Simulation summary

* Nb4Rh4Bi3Sb (space group P-43m): r²SCAN volume 20.7 Å³/atom
* CMo2 (space group P-3m1, no. 164): vdW-DF-cx volume 12.4 Å³/atom
* PdNiAgIn2 (space group P3m1, no. 156), at 12 GPa: MACE-MPA-0 (machine-learned potential) volume 17.0 Å³/atom
* La4Te2Se2H3F (space group Cm, no. 8): GGA-PBEsol volume 20.9 Å³/atom
* ordered Ga0.125Al0.875N (space group Cmmm, no. 65), -2% biaxial strain in the (001) plane: r²SCAN volume 8.1 Å³/atom
* Ca3ZnAl3Sn2 (space group P-62m, no. 189): r²SCAN volume 23.2 Å³/atom
* Rh10NiPt (space group I4/mmm, no. 139): r²SCAN+rVV10 volume 13.5 Å³/atom
* Mo2AuC (space group R-3m, no. 166): MACE-MPA-0 (machine-learned potential) volume 13.9 Å³/atom
* YRhC2 (space group Amm2, no. 38): HSE volume 13.2 Å³/atom
* Zr2NbPd (space group P4/mmm): GGA-PBEsol volume 18.7 Å³/atom
* WTaCu2 (space group P-6m2): PET-OMAD-S (machine-learned potential) volume 14.4 Å³/atom
* Hf2N2S (space group Immm, no. 71): PET-OMat-S (machine-learned potential) volume 16.7 Å³/atom
* Ba2CoAgC (space group P4/mmm, no. 123), at 6 GPa: BLYP volume 24.0 Å³/atom
* GaSiP (space group R3m, no. 160): r²SCAN volume 20.2 Å³/atom
* La2AgSi (space group Fm-3m): r²SCAN volume 26.7 Å³/atom
* ZrTiN2O (space group C2/m, no. 12): r²SCAN+D3(BJ) volume 12.1 Å³/atom
* ScAlN2 (space group P3m1), -1.6% biaxial strain in the (0001) plane: r²SCAN volume 12.2 Å³/atom
* bismuth oxysulfide (Bi2O2S) (space group Pnnm, no. 58): GGA-PBEsol volume 17.4 Å³/atom
* Pt5SnP (space group P4/mmm, no. 123): GGA-PBEsol volume 15.7 Å³/atom
* Sr3MoO6 (space group C2/m, no. 12): r²SCAN volume 14.9 Å³/atom
* La4Al2O (space group I4/mmm, no. 139): GGA-PBEsol volume 27.3 Å³/atom
* Zr2AuCd (space group P4mm, no. 99): GGA-PBEsol volume 20.1 Å³/atom
* ordered WS1.5Te0.5 (space group P1, no. 1): SevenNet-0+D3(BJ) (machine-learned potential) volume 19.3 Å³/atom
* GaAlNP (space group Pmc21, no. 26): r²SCAN volume 15.1 Å³/atom